First-principles data

formula & space group & system & theory & remark & result & experimental value \\
\hline
ZnCdIn$_4$O$_8$ & F$\bar{4}$3m & - & WC & doubtful & hole effective mass m$_h$* harmonically averaged over directions 1.677 m_e & - \\
Si$_3$CGe$_2$ & P3m1 & (11$\bar{2}$0) face, thickness t = 3.6 Å & PBEsol & - & E$_{vac}$ − E$_{CBM}$ 4.41 eV & - \\
Cu2Al5 & P-1 & - & WC & - & average DOS within approximately ±0.4 eV of the Fermi level 0.316 states/eV per atom & - \\
Ag$_3$PS$_4$ & Pmn2$_1$ & (100) face, thickness t = 15.1 Å & PBE & - & E$_{vac}$ − E$_{CBM}$ 3.99 eV & - \\
Al5Ga3Te3Se3S2 & Pm & - & PET-OMAD-S+D3(BJ) (machine-learned potential) & - & shear modulus (VRH average) 20.49 GPa; VRH Young's modulus 51.56 GPa; Γ-point frequency of the computational cell's topmost phonon branch 444.9 1/cm; energy of mixing ΔE$_{mix}$ (reference states: Ga$_8$Te$_3$Se$_3$S$_2$ and Al$_8$Te$_3$Se$_3$S$_2$, both in space group Pm) -19.76 meV/atom; Poisson's ratio ν$_H$ in the Hill approximation 0.258 & - \\
Sr$_3$Si$_6$N$_2$O$_{12}$ & P$\bar{3}$ & - & r2SCAN+rVV10 & - & calculated VBM–CBM gap 5.13 eV & - \\
InSe & - & nanosheet & PBE & - & VBM depth below vacuum 5.44 eV & - \\
Cr$_3$Si & Fm$\bar{3}$m & (110) face, thickness t = 4.0 Å & PBEsol & doubtful & E$_{vac}$ − E$_F$ 4.80 eV & Cr3Si (phase not stated): work function = 3.23 eV (1400 K, thermionic emission) \\
MgAg$_2$ & Immm & - & LDA & - & average DOS within approximately ±0.4 eV of the Fermi level 0.274 states/eV per atom & - \\
Bi$_7$As & R3m & - & r2SCAN+D3(BJ) & - & average volume per atom 34.2 Å³/atom & - \\
PdZn & R$\bar{3}$m & neutral C interstitial defect (C$_{i}$), Pd-rich case, periodic cell with 32 atoms & PBE & doubtful: it includes the strain energy of another functional's geometry & E$_f$ 3.51 eV & - \\
ilmenite-type ZnTiO$_3$ & R$\bar{3}$ & (0001) face, thickness t = 4.6 Å & PBE+U & doubtful: it includes the strain energy of another functional's geometry & E$_{surf}$ 0.78 J/m² & - \\
Ga$_2$AlNAs$_2$ & Pm & Zn dopant on an Al site (ZnAl) (next to 4 As), 1 in every 4 substituted & PBE & - & cell parameter a 6.523 Å; length of lattice vector b 3.708 Å; cell parameter along the c axis 9.258 Å; mean distance between the dopant and its 4 nearest neighbours 2.377 Å; lattice volume change on a per-atom basis -0.728 % & - \\
Hg$_2$Zn$_3$S$_2$Se$_3$ & Cm & Ga dopant on a Hg site (GaHg) (next to 3 S and 1 Se), 1 in every 6 substituted & SCAN & doubtful: the moment doesn't fit the electron count, so bands are partly filled on this k-mesh & total magnetic moment per cell 0.645 Bohr magnetons; highest spin moment of any atom 0.053 Bohr magnetons & - \\
Ga$_3$Te$_2$Se & - & Sb dopant on a Te site (SbTe) (site 4 of 4) in a sheet, with 12.5% antimony & PBEsol & - & thickness t measured between outermost atomic centres 5.543 Å; mean distance between the dopant and its 3 nearest neighbours 2.665 Å; relative variation of the area per atom -1.828 % & - \\
CoFe & - & slab model of the (100) surface, ca. 8 Å thick & r²SCAN & - & calculated VBM–CBM gap 0.00 eV & - \\
AuCa$_{2}$N & P2$_{1}$/m & point defect O$_{i}^{0}$, 32-atom supercell, elemental reference states & PBE & doubtful: it includes the strain energy of another functional's geometry & E$_f$ -2.55 eV & - \\
HfZr2CN2 & P3m1 & - & rSCAN & - & average DOS within approximately ±0.4 eV of the Fermi level 0.269 states/eV per atom & - \\
Ti$_2$HfCN$_2$ & Imm2 & Mo dopant on a Ti site (MoTi) (site 1 of 2), 1 in every 10 substituted & SevenNet-0 (machine-learned potential) & - & ΔE$_{sub}$ 2.63 eV & - \\
IrCu & P4/mmm & neutral Ir monovacancy (VIr), Cu-rich case, periodic cell with 32 atoms & PET-OMat-S (machine-learned potential) & - & E$_f$ 0.83 eV & - \\
In4PAs3 & Pmm2 & neutral In interstitial, 32-atom cell & LDA & - & maximum change in position of a host atom 0.295 Å & - \\
rutile TiO2 & P42/mnm & (001) surface, 4.4 Å film & PBEsol & - & E$_{surf}$ 2.10 J/m² & TiO2 (rutile, P42/mnm): mean surface energy = 2.2 J/m² (anhydrous surface) \\
LiNiO2 & I41/amd & - & PBE+U & - & average DOS within approximately ±0.4 eV of the Fermi level 0.204 states/eV per atom & - \\
TaTiSi$_2$ & - & slab model of the (100) surface, film thickness ~7 Å, plane indexed on the ordered lattice, V replacing the outermost Ti atoms & PBE & doubtful & highest spin moment of any atom 0.895 Bohr magnetons & - \\
Si$_2$CGe & R3m & (11$\bar{2}$0) face, thickness t = 3.5 Å & revPBE & - & E$_{vac}$ − E$_{CBM}$ 4.08 eV & - \\
Sr$_3$AlN$_3$ & P6$_3$/m & (0001) face, thickness t = 13.3 Å & PET-OMat-S (machine-learned potential) & - & E$_{surf}$ 0.48 J/m² & - \\
In$_2$PSb & R3m & - & PBE & - & C$_{33}$ 88.84 GPa; C$_{44}$ 20.39 GPa; Poisson's ratio ν$_H$ in the Hill approximation 0.285; Vickers hardness predicted by an empirical model 3.399 GPa & - \\
cubic SrF2 & Fm-3m & (311) surface, 5.3 Å film & PBEsol & - & E$_{vac}$ − E$_{CBM}$ 0.52 eV & - \\
InAuPdSn & P3m1 & (11$\bar{2}$0) face, thickness t = 8.4 Å & r²SCAN & doubtful: it includes the strain energy of another functional's geometry & E$_{surf}$ 0.91 J/m² & - \\
4H-Ge & P6$_3$/mmc & (0001) face, 20.0 Å slab, dangling bonds saturated with H & PBEsol & - & E$_{vac}$ − E$_{CBM}$ 4.17 eV & - \\
A-La$_2$O$_3$ & - & neutral Cu interstitial defect (Cu$_{i}$), La-rich case, periodic cell with 30 atoms & PBEsol & - & E$_f$ 4.13 eV & - \\
Hf4Se3S5 & Cm & sheet, 2 layers & LDA & - & VBM depth below vacuum 6.05 eV & - \\